compound & theory & W$_{sep}$ [J m⁻²] & closest atomic contact across the interface [Å] & interfacial dipole shift [eV] \\
\hline
Pcca BiGaO3(001) on R-3c Ga2O3(01-12) & r2SCAN+rVV10 & 1.51 & 1.83 & 1.55 \\